First-principles data

Within transition-state theory on HSE06-D3(BJ)//r2SCAN+rVV10, H2 adsorbed on amorphous HfO2 surface with an OH density of 6.7 nm⁻² and chemisorbed O-Co(C5H5)* formed when cobaltocene reacts at O-H* and releases CpH (1.19 nm² supercell) (remark: not checked against measurements; one patch of a glass that a learned potential made; the precursor's own reaction is doubtful; the reference surface relaxed to a lower form) is found to have a Arrhenius activation energy of molecular desorption (250 °C) of 0.00 eV, a log10 of the rate constant of molecular desorption in s⁻¹ (150 °C) of 12.5, a log10 of the rate constant of molecular desorption in s⁻¹ (250 °C) of 12.5, a log10 of the rate constant of molecular desorption in s⁻¹ (350 °C) of 12.5 and a log10 of the rate constant of molecular desorption in s⁻¹ (450 °C) of 12.5.